Cs2LiInBr6 [R-3m, rhombohedral] by r²SCAN+rVV10 → mean electron effective mass 0.68 m_e
Mn3Pt7 [C2/m] by r²SCAN → largest spin moment within a sphere 4.11 μB
Na2Co(NO3)4 [P21/c, monoclinic] by r²SCAN+U → mean electron effective mass 21.00 m_e
La2Ir3PtGe4 [P-4m2, tetragonal] by r²SCAN → colour CIELAB (L*) 73, colour CIELAB (a*) 3, colour CIELAB (b*) 6, colour CIELAB (C*) 7
Rb2Zn5Sb4 [Cmcm, orthorhombic] by r²SCAN+rVV10 → formation energy -0.3 eV/atom
HfZr2Zn [P4/mmm, tetragonal] by r²SCAN → mean Bader charge (Hf) 0.05 e, mean Bader charge (Zr) 0.54 e, mean Bader charge (Zn) -1.13 e
Pt2Cu [Pnma, orthorhombic] by r²SCAN → formation energy -0.1 eV/atom
Ca2PdGa3 [Fmmm, orthorhombic] by r²SCAN → colour CIELAB (L*) 79, colour CIELAB (a*) -2, colour CIELAB (b*) 2, colour CIELAB (C*) 3